Task: estimate the r2SCAN ΔSCF on r2SCAN+rVV10 geometries result for a C atom (bonded to 2 H, C and Ga; C-C 1.53 Å, C-Ga 2.00 Å) of intact adsorbed GaEt3 on clean m-HfO2(-111) (coverage 0.76 per nm²) (remark: its lab check passed, but had no case like this).
Answer: C 1s binding energy (referenced to the vacuum level of the adsorbate-free surface, calibrated to one measured line) 288.71 eV

Q: What does RPBE ΔSCF on r2SCAN+rVV10 geometries give for a C atom (in C4H12N2Ti; bonded to 3 H and N; one of 4 alike) of the adsorbed product of the step Ti(NMe2)3* → Ti(NMe2)2* + NMe2* (earlier: Ti(NMe2)4 dissociates at its bond to NMe2) on bare Ru(0001) slab (coverage 0.99 per nm²) (remark: its lab check passed, but had no case like this; the product may have lower forms)?
A: The C 1s core-level binding energy relative to EF (calibrated against one experimental peak) is 285.35 eV.

Task: estimate the r2SCAN ΔSCF on r2SCAN+rVV10 geometries result for a C atom (in C10H10Ru; bonded to H and 2 C, and to Si of the surface) of reacted RuCp2 (rearranged) on bare (010) surface of NiSi (space group Pnma, b < a and b < c) (coverage 0.89 per nm²) (remark: its lab check passed, but had no case like this; the thin slab distorts; the surface is metastable, as it has a lower form; other products may be lower).
Answer: C 1s core-level binding energy relative to EF (calibrated against one experimental peak) 284.46 eV

Task: estimate the PBEsol ΔSCF on r2SCAN+rVV10 geometries result for a C atom (in CH3AlCl; bonded to 3 H and Al) of reacted AlMe2Cl (split into CH3AlCl (on Rh) and CH3 (on Rh)) on bare Rh(111) (coverage 1.01 per nm²) (remark: its lab check passed, but had no case like this; other products may be lower).
Answer: C 1s core-level binding energy relative to EF (calibrated against one experimental peak) 283.14 eV

Task: estimate the PBEsol ΔSCF on r2SCAN+rVV10 geometries result for a C atom (bonded to 3 H and Ga; one of 2 alike) of intact adsorbed GaMe3 on clean (100)-oriented TiN surface (coverage 0.86 per nm²) (remark: its lab check passed, but had no case like this; the hole is probably overscreened in this small cell).
Answer: C 1s core-level binding energy relative to EF (calibrated against one experimental peak) 284.57 eV

Task: estimate the PBEsol ΔSCF on r2SCAN+rVV10 geometries result for a C atom (bonded to 2 O and C, and to Si of the surface) of intact adsorbed CF3COOH on bare C54-phase TiSi2(001) (coverage 0.64 per nm²) (remark: its lab check passed, but had no case like this; the thin slab distorts; the surface is metastable, as it has a lower form).
Answer: C 1s core-level binding energy relative to EF (calibrated against one experimental peak) 287.70 eV

Task: estimate the PBEsol ΔSCF on r2SCAN+rVV10 geometries result for a C atom (bonded to 3 H and C) of intact adsorbed SiMe3(OEt) on dried non-crystalline SiO2 with strained, surface-exposed Si and free OH at an areal density of 1.4 nm⁻² (coverage 0.69 per nm²) (remark: its lab check passed, but had no case like this; one small patch, and a learned potential made the glass; the surface is metastable, as it has a lower form).
Answer: C 1s binding energy (referenced to the vacuum level of the adsorbate-free surface, calibrated to one measured line) 290.98 eV

Q: What does r2SCAN ΔSCF on r2SCAN+rVV10 geometries give for a C atom (in C4H12HfN2; bonded to 3 H and N; one of 4 alike) of the adsorbed product of the step O-H* + O-Hf(NMe2)3* → (O)2Hf(NMe2)2* + HNMe2 (earlier: Hf(NMe2)4 binds at O-H and loses NMe2 as HNMe2) on La2O3(0001) (hexagonal, hydroxylated, 10.0 OH/nm²) (coverage 0.83 per nm²) (remark: its lab check passed, but had no case like this; one of several forms of this termination; the surface is metastable, as it has a lower form; the product may have lower forms; a little less sure, as it converged slowly)?
A: The C 1s binding energy (referenced to the vacuum level of the adsorbate-free surface, calibrated to one measured line) is 289.33 eV.